Calculated properties

- PtCo2Te4 (Fd-3m), neutral tellurium self-interstitial, 28-site supercell: OFR2 density of states within about 0.4 eV of the Fermi energy 0.448 states/eV per atom